DFT (r2SCAN) gives a (11-20)-oriented surface of ZrTa₂SiC₄ in P3m1 (d_slab = 8.4 Å) an E_vac − EF of 3.52 eV.